| crystal | case | functional | remark | result |
|---|---|---|---|---|
| α-cristobalite SiO2(101) with 4.9 single silanols per nm² | C atom (in C5H14OSbSeSi; bonded to 2 H, O and C) of the adsorbed product of the step O-Sb(OEt)2* + Se(SiMe3)2 → O-Sb(OEt)(Se(SiMe3))* + SiMe3(OEt) (earlier: Sb(OEt)3 binds at O-H and loses OEt as EtOH), coverage 0.61 per nm² | r2SCAN ΔSCF on r2SCAN+rVV10 geometries | not checked against measurements; the product may have lower forms; less sure, as electrons probably drifted into a level that the hole pulls down | core-level C 1s binding-energy shift (relative to C bonded to 2 H, O and C in gaseous Sb(OEt)3) 0.13 eV; final-state (screening) part of the C 1s shift (relative to C bonded to 2 H, O and C in gaseous Sb(OEt)3) -0.57 eV |
| hydroxylated monoclinic HfO2(001) surface (7.6 bridging OH/nm²) | C atom (in CH3AlCl; bonded to 3 H and Al) of the adsorbed product of the step O-H* + AlMe2Cl → O-AlMeCl* + CH4, adsorption density 0.95 nm⁻² | r2SCAN ΔSCF on r2SCAN+rVV10 geometries | not checked against measurements; the product may have lower forms | C 1s core-level shift (CLS) referenced to C coordinated by 3 H and Al in the free AlMe2Cl molecule -1.84 eV; ΔE_IS(C 1s) vs. C bonded to 3 H and Al in gaseous AlMe2Cl -0.88 eV; ΔE_FS for C 1s relative to C bonded to 3 H and Al in gaseous AlMe2Cl -0.96 eV |
| beta-Si3N4 (0001) (clean surface) | C atom (bonded to 3 H and N; C-N 1.49 Å; one of 2 alike) of intact adsorbed ZrCp(NMe2)3, adsorption density 0.67 nm⁻² | HSE06 ΔSCF on r2SCAN+rVV10 geometries | not checked against measurements; the surface is metastable, as it has a lower form; partly dissociated, with a bond stretched by over 18% | C 1s core-level shift (CLS) referenced to C with 3 H and one N as bonded neighbors in an isolated ZrCp(NMe2)3 molecule 0.40 eV |
| hydroxylated α-Al2O3(0001) (15.3 bridging OH/nm²) | C atom (in C10H14IrO4; bonded to H and 2 C; C-C 1.40 to 1.42 Å) of the adsorbed product of the step O-H* + Ir(acac)3 → O-Ir(acac)2* + Hacac, adsorption density 0.73 nm⁻² | HSE06 ΔSCF on r2SCAN+rVV10 geometries | not checked against measurements; the product may have lower forms | core-level C 1s binding-energy shift (relative to C bonded to H and 2 C in gaseous Ir(acac)3) -1.61 eV |